DFT results

[PBEsol+D3(BJ)] AuAgSb2Te2 [Cm, #8]: density of states within about 0.4 eV of the Fermi energy = 0.333 states/eV per atom
[LDA] Rh2PdSe4 [Fd-3m, #227], Ru-on-Rh substitution (Ru_Rh), 25% Ru doping: density of states within about 0.4 eV of the Fermi energy = 0.619 states/eV per atom